| formula | space group | system | functional | remark | result |
|---|---|---|---|---|---|
| 211 MAX phase Zr$_2$AlC | - | neutral Zr monovacancy (V$_\text{Zr}$), 32-site supercell, all Δμ = 0 relative to the elemental phases | LDA | doubtful: it includes the strain energy of another functional's geometry | formation enthalpy 6.0 eV |
| orthorhombic aluminum antimonide | Cmc2$_1$ | substitutional Pb on the Al site (Pb$_\text{Al}$), +1.2% biaxial strain in the (11$\bar{2}$0) plane, 1/16 doping | PBE+D3 | doubtful | M$_{tot}$ per cell 0.129 Bohr magnetons; maximum site-projected spin moment 0.026 Bohr magnetons |
| orthorhombic ZnBi | Pbca | - | PBE | - | lattice constant a 6.524 Å; cell parameter along the b axis 8.118 Å; c lattice constant 8.476 Å; density 8.118 g/cm^3; average nearest-neighbor distance 2.749 Å; shortest interatomic distance d$_{min}$ 2.709 Å |
| monoclinic HfTiAs$_2$Br$_2$ | Pm | 2D form, 2 layers thick | r2SCAN | doubtful | valence band maximum below the vacuum level 4.4 eV |
| (001)-oriented triclinic Fe$_2$SbAsS$_2$ surface | P$\bar{1}$ | 10.8 Å thick layer | revPBE | doubtful | electron work function 4.6 eV |
| monoclinic W$_2$S$_3$Se | Cm | substitutional P on the S site (P$_\text{S}$) (site 3 of 3), 1 of 18 replaced | r2SCAN+D3(BJ) | - | lattice constant a 12.53 Å; cell parameter along the b axis 3.214 Å; c lattice constant 5.561 Å; ⟨d⟩ from the doped site to its 3 NNs 2.416 Å; ΔV$_{atom}$/V$_{atom}$ -0.787 % |
| monoclinic Cu$_2$InAlO$_4$ | C2/m | - | SevenNet-l3i5+D3(BJ) (machine-learned potential) | - | cell volume per atom 12 Å³/atom |
| hexagonal KBa$_3$Ru$_2$O$_9$ | P6$_3$/mmc | neutral Ru monovacancy (V$_\text{Ru}$), 30 atoms per supercell | PBE | - | maximum site-projected spin moment 1.078 Bohr magnetons |
| monoclinic HfVS$_4$ | P2/m | 2D form, 1-layer slab | PBE+D3(BJ) | - | energy of cleavage 0.5 J/m^2 |
| zinc-blende GaSb | F-43m | Sn substituting for Ga, 6.25% Sn | PBE | - | lattice constant a 6.261 Å; ⟨d⟩ from the doped site to its 4 NNs 2.878 Å; ΔV$_{atom}$/V$_{atom}$ 2.223 % |
| rhombohedral silver tin diselenide | R$\bar{3}$m | substitutional Ti on the Sn site (Ti$_\text{Sn}$), x_Ti = 14.3% | LDA | - | near-Fermi-level density of states (DOS, window half-width ≈ 0.4 eV) 0.286 states/eV per atom |
| (110)-oriented B2 cobalt aluminide surface | - | 6.0 Å thick layer | PBE | - | electron work function 4.8 eV |
| monoclinic Mg$_2$BeCd$_2$Te$_5$ | Cm | substitutional S on the Te site (S$_\text{Te}$) (site 3 of 5), 1 of 15 replaced | PET-MAD-S 1.6 (machine-learned potential) | - | ΔE$_{sub}$ -0.9 eV |
| Fe2Co2Ni | C2/m | (001) surface, 16.4 Å film | vdW-DF-C09 | - | magnetic moment 1.9 μB/atom |
| WMo | Cmmm | (010) surface, 6.7 Å film | PBEsol | doubtful: it includes the strain energy of another functional's geometry | γ$_{surf}$ 3.4 J/m^2 |
| (111)-oriented fluorite-type strontium fluoride surface | - | 10.0 Å thick layer | PBE+D4 | - | calculated E$_{gap}$ 6.4 eV |